Formula & Space group & System & experiment & Method & Result \\
\hline
monoclinic ordered Sc$_{0.875}$Al$_{0.125}$N & C2/m & - & - & r²SCAN+rVV10 & computed band-gap energy 0.45 eV \\
cubic Br1 Tl1 & Pm$\bar{3}$m & constrained to the TlCl lattice & unstrained Br1 Tl1 (CsCl structure, Pm-3m): smallest direct gap = 3.02 eV (4.2 K, X6+ to X6-) & HSE06@PBE & computed direct band gap 1.849 eV \\